Computed values

rVV10 gives tetragonal Al1 Pd1 Rh1 Zn1 in P4mm, no. 99 (+1.5% uniaxial strain along [110]) an average volume per atom of 14.4 Å³/atom.

hybrid DFT (HSE06) predicts that trigonal C5 Cr1 Si3 Ti1 in P3m1, no. 156 has an elastic constant C33 of 398.9 GPa, an elastic constant C44 of 60.81 GPa, a largest on-site spin moment of 2.110 μ_B, a polycrystalline Poisson's ratio ν (Hill average) of 0.287, a speed of sound (longitudinal, polycrystalline) of 9.650 km s⁻¹ and a transverse wave speed cT in a polycrystalline solid of 5.275 km s⁻¹.

r²SCAN+rVV10 predicts that Ba2MnZn2As2O2 in I4/mmm has an E_f of -1.59 eV per atom.

DFT (r2SCAN) predicts that orthorhombic ordered Sc0.625Al0.375N in Pmmm, no. 47 (remark: without LO-TO splitting) has a highest Γ-point phonon frequency of 768 cm⁻¹.

DFT (r2SCAN) gives cubic Li3 N1 in Pm-3m, no. 221 (+2% uniaxial strain along [001], other dimensions held) an average nearest-neighbour interatomic distance of 1.943 angstrom, a minimum distance from N to its nearest neighbors of 1.933 angstrom and a maximum first-shell N–neighbour separation r_max of 1.972 angstrom.

DFT (PBEsol) predicts that Pb7Se2Te5 in C2/m has a K0 of 47 GPa.

DFT (PBEsol) predicts that tetragonal Bi1 Lu1 O2 Y1 in I4mm, no. 107 has a K0 of 77 GPa.

DFT (r2SCAN) predicts that tetragonal Nb2 Pt1 in I4/mcm, no. 140 (-1.6% biaxial strain in the (001) plane) has a relative change in the (001) interplanar spacing of 1.026 %.

MACE-MPA-0 (machine-learned potential) predicts that monoclinic Br2 O2 Sr2 Zn1 in C2/m, no. 12 has an average volume per atom of 22.4 Å³/atom.

optB88-vdW predicts that orthorhombic ordered TaMo0.5W1.5 in Cmmm, no. 65 has a N(E) within ~0.2 eV of EF of 0.502 states/eV per atom.

DFT (PBEsol) gives Y2Sc2CAs2 in I4/mmm an electron-phonon resistivity at 300 K of 96.5 micro-ohm cm.

DFT (PBEsol) predicts that zinc-blende MgSe in F-43m has an orientationally averaged electronic relative permittivity εr,∞ of 4.731, a direction-averaged n(0) of 2.175 and a ne − no of 0.000. As measured, MgSe (phase not stated) has a refractive index of 2.42 (at 589 nm). As measured, MgSe (rock salt, Fm-3m) has an electronic permittivity of 5.9.

optPBE-vdW predicts that KPS in P21/m has an E_f of -0.77 eV per atom.

hybrid DFT (HSE06) predicts that tetragonal Cu1 Hf1 Sc1 in I4mm, no. 107 (on the lattice of HfTiCu) has a N(E) within ~0.2 eV of EF of 0.882 states/eV per atom and a mean carrier speed at the Fermi energy of 2.867 10⁵ m/s.

DFT (PBEsol) predicts that rhombohedral Ir4 Sb4 Se3 Te1 in R3, no. 146 has an elastic constant C13 of 94.23 GPa, an elastic constant C33 of 233.3 GPa, an elastic constant C44 of 95.71 GPa, a polycrystalline Poisson's ratio ν (Hill average) of 0.256, a speed of sound (longitudinal, polycrystalline) of 4.845 km s⁻¹ and a transverse wave speed cT in a polycrystalline solid of 2.776 km s⁻¹.

PET-MAD-S 1.6 (machine-learned potential) gives rhombohedral Mg3 Pb4 S7 in R-3m, no. 166 (+0.75% uniaxial strain along [0001]) an E_strained − E_unstrained of 0.343 meV/atom and a uniaxial stress σ (positive in tension) of 0.659 GPa.